## Rh2W [Immm, orthorhombic]
PET-OMat-S (machine-learned potential) results
formation energy: -0.19 eV atom⁻¹